DFT results

BaSbO2F (space group Cmcm), F vacancy by HSE06 => E(+1/0) - E_VBM 3.01 eV, donor ionization energy (+1/0) 0.99 eV, acceptor ionization energy (0/-1) 3.70 eV, E_CBM - E(0/-1) 0.30 eV
ZnBeSe₂ (space group No. 122), antisite selenium on the zinc sublattice by r2SCAN with HSE06 band edges => E(-1/-2) - E_VBM 2.45 eV, E_CBM - E(-1/-2) 1.16 eV
2H-WSe2 (space group P63/mmc), Cl on Se's site next to Re on W's site by HSE06 (remark: at or just beyond a band edge in HSE06) => acceptor ionization energy (0/-1) 1.55 eV, E_CBM - E(0/-1) -0.10 eV
BaCu₂O₂ (space group No. 141), oxygen self-interstitial by HSE06 (remark: further charges may be stable) => acceptor ionization energy (0/-1) 0.82 eV, E_CBM - E(0/-1) 1.76 eV, E(-1/-2) - E_VBM 2.07 eV, E_CBM - E(-1/-2) 0.51 eV
α-MgAgSb, missing antimony atom by DD-RSH-CAM (remark: further charges may be stable) => E(+1/0) - E_VBM 0.15 eV, donor ionization energy (+1/0) 0.00 eV
NaDySe₂ (space group No. 166), selenium self-interstitial by r2SCAN+rVV10 with HSE06 band edges (remark: further charges may be stable; 4f levels left out) => E(+2/0) - E_VBM 0.32 eV, E_CBM - E(+2/0) 2.30 eV, E(0/-2) - E_VBM 2.54 eV, E_CBM - E(0/-2) 0.07 eV
epsilon-Ag₂V₄O₁₁, missing oxygen atom, lattice site 4i, frac. coords [0.18, 0, 0.02] by HSE06 (remark: further charges may be stable) => E(+2/+1) - E_VBM 0.82 eV, E_CBM - E(+2/+1) 1.08 eV
wurtzite ZnO (space group No. 186), complex formed by a sulfur-for-oxygen substitution and a missing zinc atom by HSE06 (remark: S_O–v_Zn can rearrange into a lower defect) => E(+1/0) - E_VBM 1.06 eV, donor ionization energy (+1/0) 1.47 eV, E(0/-2) - E_VBM 1.68 eV, E_CBM - E(0/-2) 0.85 eV
ordered Hf₀.₅Zr₀.₅O₂ (space group No. 7), complex formed by a strontium-for-hafnium substitution and a titanium-for-hafnium substitution, ordered mixed crystal by r2SCAN (remark: the host may rearrange around Sr_Hf–Ti_Hf(+1); a lower state of Sr_Hf–Ti_Hf(+1) may be missing; the host may rearrange around Sr_Hf–Ti_Hf(0)) => E(+1/0) - E_VBM 0.08 eV
cubic BaSnO₃ (space group No. 221), dysprosium-for-barium substitution by HSE06 (remark: further charges may be stable; 4f levels left out) => E(+1/0) - E_VBM 2.51 eV, donor ionization energy (+1/0) 0.00 eV
wurtz-stannite Cu₂HgSiSe₄, missing copper atom by DD-RSH-CAM => acceptor ionization energy (0/-1) 0.04 eV, E_CBM - E(0/-1) 1.41 eV
C₁₂H₁₈Br₄ (space group No. 9), selenium-for-bromine substitution, 4a (0.29, 0.46, 0.64) by r2SCAN+rVV10 with HSE06 band edges => E(+1/0) - E_VBM 0.25 eV, donor ionization energy (+1/0) 5.11 eV, acceptor ionization energy (0/-1) 2.81 eV, E_CBM - E(0/-1) 2.55 eV
ordered W₀.₅Mo₀.₅S₂ (space group No. 164), antisite sulfur on the molybdenum sublattice by HSE06 (remark: further charges may be stable) => acceptor ionization energy (0/-1) 0.75 eV, E_CBM - E(0/-1) 0.59 eV
wurtzite GaN (space group No. 186), barium-for-gallium substitution by HSE06 (remark: further charges may be stable) => E(+1/0) - E_VBM 0.35 eV, donor ionization energy (+1/0) 2.84 eV, acceptor ionization energy (0/-1) 1.23 eV, E_CBM - E(0/-1) 1.97 eV
zinc blende GaAs (space group No. 216), complex formed by antisite gallium on the arsenic sublattice and an oxygen-for-arsenic substitution by r2SCAN => E(+1/0) - E_VBM 0.09 eV, acceptor ionization energy (0/-1) 0.30 eV
Ba₄TiN₄ (space group No. 2), missing nitrogen atom, lattice site 2i, frac. coords [0.08, 0.64, 0.14] by DD-RSH-CAM (remark: further charges may be stable) => E(+2/+1) - E_VBM 0.74 eV, E_CBM - E(+2/+1) 1.17 eV, E(+1/0) - E_VBM 1.90 eV, donor ionization energy (+1/0) 0.01 eV
low quartz (SiO₂), complex formed by a phosphorus-for-silicon substitution and fluorine at an interstitial site by r2SCAN (remark: P_Si–F_i(0) is lower with its parts further apart) => E(+1/0) - E_VBM 0.32 eV
4H-SiC (space group No. 186), complex formed by a phosphorus-for-silicon substitution and a missing silicon atom by HSE06 (remark: P_Si–v_Si can rearrange into a lower defect) => acceptor ionization energy (0/-1) 1.75 eV, E_CBM - E(0/-1) 1.39 eV, E(-1/-2) - E_VBM 2.32 eV, E_CBM - E(-1/-2) 0.82 eV, E(-2/-3) - E_VBM 2.73 eV, E_CBM - E(-2/-3) 0.41 eV
SrBe2N2 (space group I4/mcm), interstitial H by HSE06 => E(+1/-1) - E_VBM 2.22 eV, E_CBM - E(+1/-1) 0.84 eV
CdSnSbP (space group No. 9), hydrogen at an interstitial site by r2SCAN+rVV10 with HSE06 band edges => E(+1/0) - E_VBM 0.58 eV, donor ionization energy (+1/0) 0.01 eV
Zn₄(P₂S₆)₃ (space group No. 12), chlorine-for-sulfur substitution, 8j, frac. coords. 0.08 0.35 0.34 by r2SCAN+rVV10 with HSE06 band edges => E(+1/0) - E_VBM 1.49 eV, donor ionization energy (+1/0) 1.27 eV, acceptor ionization energy (0/-1) 1.58 eV, E_CBM - E(0/-1) 1.18 eV
Sr₂AlNbO₆ (space group No. 225), lithium-for-strontium substitution by DD-RSH-CAM => E(+1/0) - E_VBM 1.11 eV, donor ionization energy (+1/0) 4.62 eV, acceptor ionization energy (0/-1) 1.13 eV, E_CBM - E(0/-1) 4.60 eV
HfO₂ (space group No. 29), magnesium-for-hafnium substitution by HSE06 (remark: the host may rearrange around Mg_Hf(0)) => E(0/-2) - E_VBM 1.14 eV, E_CBM - E(0/-2) 4.95 eV
Al₁₁O₁₅N (space group No. 1), antisite nitrogen on the aluminum sublattice, 1a (0.52, 0.24, 0.86) by HSE06 (remark: further charges may be stable) => E(-1/-2) - E_VBM 3.34 eV, E_CBM - E(-1/-2) 2.62 eV, E(-2/-3) - E_VBM 4.36 eV, E_CBM - E(-2/-3) 1.59 eV, E(-3/-4) - E_VBM 5.45 eV, E_CBM - E(-3/-4) 0.50 eV
InO (space group No. 139), sulfur-for-oxygen substitution by HSE06 => E(+2/0) - E_VBM 0.62 eV, E_CBM - E(+2/0) 1.01 eV
antifluorite K₂Te, potassium self-interstitial by DD-RSH-CAM => E(+1/0) - E_VBM 4.09 eV, donor ionization energy (+1/0) 0.14 eV
Ge7Si9 (space group Pm), Al on Ge's site, site 1a at 0.63 0 0.63 by DD-RSH-CAM => acceptor ionization energy (0/-1) 0.02 eV, E_CBM - E(0/-1) 0.90 eV
CdBeTe₂ (space group No. 122), antisite tellurium on the cadmium sublattice by HSE06 => E(+2/+1) - E_VBM 0.09 eV, E_CBM - E(+2/+1) 2.65 eV, E(+1/0) - E_VBM 0.49 eV, donor ionization energy (+1/0) 2.24 eV, acceptor ionization energy (0/-1) 1.61 eV, E_CBM - E(0/-1) 1.12 eV
CaTe₂O₅ (space group No. 14), hydrogen at an interstitial site by DD-RSH-CAM => E(+1/-1) - E_VBM 4.50 eV, E_CBM - E(+1/-1) 1.70 eV
ordered Ga₀.₅Al₀.₅N (space group No. 26), magnesium-for-gallium substitution by HSE06 (remark: further charges may be stable) => acceptor ionization energy (0/-1) 0.53 eV, E_CBM - E(0/-1) 3.85 eV
Ba₃NF₃ (space group No. 11), sulfur-for-fluorine substitution, reduced coordinates (0.65, 0.25, 0.61), position 2e by r2SCAN with HSE06 band edges (remark: further charges may be stable) => acceptor ionization energy (0/-1) 0.73 eV, E_CBM - E(0/-1) 1.54 eV
Sr₆CaZr(BO₃)₆ (space group No. 148), hydrogen at an interstitial site by r2SCAN with HSE06 band edges => E(+1/-1) - E_VBM 3.71 eV, E_CBM - E(+1/-1) 2.38 eV